* triclinic InSiS3 [P1]: r²SCAN+rVV10 (remark: with most of the surface rearranged) share of the equilibrium shape on its main form of face 22 %, flatness of the equilibrium shape 1.17
* tetragonal VFe6Ge [P4/mmm]: DFT (r2SCAN) (remark: 40% if the elements aren't told apart) share of the equilibrium shape on its main form of face 21.4 %
* tetragonal Nb5Mo [P4/mmm]: r²SCAN+rVV10 (remark: 56% if the elements aren't told apart) share of the equilibrium shape on its main form of face 36.5 %
* Sc4Rh3Cu [P4/mmm]: DFT (r2SCAN) (remark: 60% if the elements aren't told apart) share of the equilibrium shape on its main form of face 41.5 %
* monoclinic ZrTa5C6 [C2/m]: DFT (r2SCAN) (remark: 100% if the elements aren't told apart) share of the equilibrium shape on its main form of face 67 %
* monoclinic LiPdAg3 [C2/c]: r²SCAN+rVV10 (remark: 46% if the elements aren't told apart) share of the equilibrium shape on its main form of face 23 %
* monoclinic W3Al4Ge2 [C2]: DFT (r2SCAN) (remark: 30% if the elements aren't told apart) share of the equilibrium shape on its main form of face 18 %
* monoclinic Ba2ZnIn3 [Cm]: r²SCAN+rVV10 (remark: 51% if the elements aren't told apart) share of the equilibrium shape on its main form of face 28 %
* HfTiN2 [P4/mmm]: r²SCAN+rVV10 (remark: 96% if the elements aren't told apart) share of the equilibrium shape on its main form of face 63 %
* orthorhombic silicon monoselenide (SiSe) [Cmc21]: r²SCAN+D4 share of the equilibrium shape on its main form of face 70 %, mean surface energy of the equilibrium shape 0.27 J/m², formation energy of a 5 nm particle -0.252 eV per atom
* orthorhombic Ca3YTe4 [Cmmm]: r²SCAN+rVV10 (remark: 100% if the elements aren't told apart) share of the equilibrium shape on its main form of face 68 %
* Fe6CoGe [R-3m]: DFT (r2SCAN) (remark: 48% if the elements aren't told apart) share of the equilibrium shape on its main form of face 25 %
* monoclinic ordered ZnTe0.5S0.5 [Cm]: r²SCAN+rVV10 share of the equilibrium shape on its main form of face 34 %, sphericity of the equilibrium shape 0.90
* rhombohedral Ti3Co4Ga [R-3m]: DFT (r2SCAN) (remark: 65% if the elements aren't told apart) share of the equilibrium shape on its main form of face 34 %
* monoclinic Y2Si3O3N4 [P21]: DFT (r2SCAN) share of the equilibrium shape on its main form of face 34 %, elongation of the equilibrium shape 1.14
* Sc5ZrN6 [C2/m]: DFT (r2SCAN) (remark: 100% if the elements aren't told apart) share of the equilibrium shape on its main form of face 67 %